{"compound": "Y4S4TeSe", "space_group": "C2/m", "method": "HSE", "volume [Å³ per atom]": 28.9}
{"compound": "Sn4BN3", "space_group": "Pm-3m, no. 221", "method": "PET-OMAD-S (machine-learned potential)", "shear modulus (Hill average) [GPa]": 92.12, "Young's modulus (Hill average) [GPa]": 232.6, "elastic constant C11 [GPa]": 263.8, "elastic constant C12 [GPa]": 112.8, "elastic constant C44 [GPa]": 105.2, "Poisson's ratio (Hill average)": 0.262}
{"compound": "BiInO3", "space_group": "Cm, no. 8", "method": "HSEsol", "calculated smallest direct gap [eV]": 4.525}
{"compound": "AlB3N4", "space_group": "P-4m2", "system": "+3.6% biaxial strain in the (001) plane, other dimensions held", "method": "B1WC", "calculated smallest direct gap [eV]": 4.467}
{"compound": "Ta2V2CN", "space_group": "Imm2, no. 44", "method": "PET-OMat-S (machine-learned potential)", "volume [Å³ per atom]": 12.6}
{"compound": "PtF4", "space_group": "Fdd2, no. 43", "method": "TASK", "calculated band gap [eV]": 1.82}
{"compound": "RuRhP", "space_group": "F-43m, no. 216", "method": "r²SCAN", "resistivity at 300 K [μΩ cm]": 12.3}
{"compound": "Au2AgAl", "space_group": "P4/mmm", "method": "AM05", "calculated band gap [eV]": 0.00}